Computed values

| Compound | Space group | Case | Theory | Remark | Result |
|---|---|---|---|---|---|
| CuAgZn$_{2}$ | Fm$\bar{3}$m, #225 | - | HISS | - | electronic density of states near the Fermi level (within about 0.2 eV) 0.205 states/eV per atom; average v$_{F}$ 16.61 10⁵ m/s; G$_{H}$ 32.45 GPa; VRH Young's modulus 88.24 GPa; elastic modulus C$_{11}$ 116.6 GPa; elastic modulus C$_{12}$ 98.74 GPa |
| InGa$_{3}$PBi$_{3}$ | Pmm2, #25 | on the lattice of InGa3PSb3 | r2SCAN meta-GGA | - | electronic density of states near the Fermi level (within about 0.2 eV) 0.067 states/eV per atom |
| NaTlS$_{5}$ | Cm, #8 | - | DFT (PBEsol) | without LO-TO splitting | highest phonon wavenumber at q = 0 (without LO–TO splitting) 465 1/cm |
| Ti$_{6}$O | P$\bar{3}$1m, #162 | +1.2% uniaxial strain along [0001] | r2SCAN meta-GGA | - | average Poisson strain -0.262 % |
| Ag2AuSn2 | P3m1 | at 3 GPa | PET-OMat-S (machine-learned potential) | - | volume 21.9 Å^3/atom |
| FrAg$_{4}$Br$_{5}$ | Immm, #71 | on the lattice of FrK4Br5 | DFT (PBEsol) | - | nearest-neighbor distance averaged over all atoms 2.733 angstrom; average nearest-neighbor distance at the 6-coordinate Ag site 3.200 angstrom |
| AuGaTe$_{2}$ | P1, #1 | +0.5% biaxial strain in the (001) plane | r2SCAN+D3(BJ) | - | volume 29.6 Å^3/atom |
| V2Nb2CN3 | Pmm2 | - | SCAN | - | electronic density of states near the Fermi level (within about 0.2 eV) 0.488 states/eV per atom |
| HfCuPtPd | Pmmm, #47 | - | r2SCAN meta-GGA | - | electronic density of states near the Fermi level (within about 0.2 eV) 0.756 states/eV per atom; average v$_{F}$ 3.198 10⁵ m/s; directionally averaged bare plasma frequency 4.282 eV; direction-averaged ρλ 11.53 10⁻¹⁶ Ω m² |
| SrCaSn2Te2S2 | P2/m | - | optB86b-vdW | doubtful: the cell and its end members may not have kept one structure | mixing energy relative to SrCaSn$_{2}$Te$_{4}$ and SrCaSn$_{2}$S$_{4}$ in the P2/m structure 113.5 meV per atom |
| NaAuPbTe2 | P2/c | - | r2SCAN meta-GGA | - | volume 32.5 Å^3/atom |
| Pb$_{3}$CdTe$_{4}$ | Pmmm, #47 | +2% biaxial strain in the (001) plane, other dimensions held | r2SCAN meta-GGA | doubtful: the gap is so narrow that the bands may be crossed or inverted | theoretical minimum direct band gap 1.069 eV |